First-principles data

compound  space group  method  min. optical phonon freq. at Γ (imag. as negative) [1/cm]
TaNbP2  Pmmn  SevenNet-l3i5 (machine-learned potential)  -42.90
CoPt3Ni2  P2/m  EAM (force field)  55.60